Rh₂HfIn (I4/mmm, No. 139); r2SCAN meta-GGA (remark: metallic, and in good metals electrons carry most of the heat); bulk over shear modulus: 2.33; longitudinal sound speed: 4.91 km/s; transverse sound speed: 2.57 km/s; mean sound speed: 2.87 km/s; Debye temperature: 335 K; minimum lattice thermal conductivity: 0.86 W/(m K)
Y3AgSn3 (C2/m); r2SCAN meta-GGA (remark: metallic, and in good metals electrons carry most of the heat); bulk over shear modulus: 1.88; longitudinal sound speed: 4.30 km/s; transverse sound speed: 2.40 km/s; mean sound speed: 2.67 km/s; Debye temperature: 269 K; minimum lattice thermal conductivity: 0.58 W/(m K)
La₃Cu₄Zn₇ (C2/m, No. 12); r2SCAN meta-GGA (remark: metallic, and in good metals electrons carry most of the heat); bulk over shear modulus: 2.75; longitudinal sound speed: 3.99 km/s; transverse sound speed: 1.98 km/s; mean sound speed: 2.22 km/s; Debye temperature: 251 K; minimum lattice thermal conductivity: 0.64 W/(m K)
layered perovskite LiLaTiO₄; r2SCAN meta-GGA; bulk over shear modulus: 2.15; longitudinal sound speed: 6.46 km/s; transverse sound speed: 3.46 km/s; mean sound speed: 3.87 km/s; Debye temperature: 499 K; minimum lattice thermal conductivity: 1.4 W/(m K)
HfZrSbP (P3̄m1, No. 164); r2SCAN meta-GGA (remark: metallic, and in good metals electrons carry most of the heat); bulk over shear modulus: 1.68; longitudinal sound speed: 5.16 km/s; transverse sound speed: 2.97 km/s; mean sound speed: 3.30 km/s; Debye temperature: 356 K; minimum lattice thermal conductivity: 0.81 W/(m K)
potassium nitrite (Cm, No. 8); r2SCAN meta-GGA; bulk over shear modulus: 3.16; longitudinal sound speed: 3.44 km/s; transverse sound speed: 1.62 km/s; mean sound speed: 1.82 km/s; Debye temperature: 207 K; minimum lattice thermal conductivity: 0.54 W/(m K)
Nb₂Ru₃Ge₂ (R3m, No. 160); r2SCAN meta-GGA; bulk over shear modulus: 2.37; longitudinal sound speed: 6.07 km/s; transverse sound speed: 3.16 km/s; mean sound speed: 3.53 km/s; Debye temperature: 419 K; minimum lattice thermal conductivity: 1.1 W/(m K)
AgAuZn₆ (R3̄, No. 148); r2SCAN meta-GGA (remark: metallic, and in good metals electrons carry most of the heat); bulk over shear modulus: 2.82; longitudinal sound speed: 3.94 km/s; transverse sound speed: 1.94 km/s; mean sound speed: 2.17 km/s; Debye temperature: 262 K; minimum lattice thermal conductivity: 0.71 W/(m K)